{"compound": "NaBaTeF", "space_group": "P4/nmm", "method": "AM05", "calculated band gap [eV]": 2.60}